First-principles data

Compound & Space group & Theory & net magnetization [μB per atom] \\
\hline
Fe5 Ge4 Na4 O24 Si3 & P1 & r²SCAN+U & 0.15 \\
Co2 Pb1 Sn1 Ta2 W2 & Cmcm & DFT-r2SCAN & 0.00 \\
Hf2 O6 Ti1 & Pbca & DFT-r2SCAN & 0.00 \\
Ge3 Ni4 Zn1 & R3 & DFT-r2SCAN & 0.00 \\